Computed values

formula  space group  functional  remark  DOS near E$_{F}$ (about ±0.4 eV) [states/eV per atom]
TiSn3S8  Pm  vdW-DF-cx  doubtful  0.128